Computed values

| formula | space group | method | formation energy [eV per atom] |
|---|---|---|---|
| tetragonal Th7In9 | I4/mmm | DFT (PBE) | -0.28 |
| orthorhombic Ra3Al2N4 | Pnna | DFT (PBEsol) | -0.86 |